Calculated properties

At the HSE06 on r2SCAN geometries level, an In atom (bonded to 6 O; 3.85 Å from the defect) at an O vacancy with one H 3.3 Å away (charge -1; as H on metal; the missing O was bonded to 3 In; the metals nearest to the vacant site are In at 1.4 Å, In at 1.9 Å, In at 2.3 Å, In at 3.1 Å and In at 3.8 Å) in glassy In2O3 (remark: such values missed their lab check, which had only other elements; a learned potential made the glass; metals trap two of the electrons, and in HSE06 such forms are almost never as stable as charge +1) shows a quadrupole coupling C_Q of ¹¹⁵In of -304 MHz.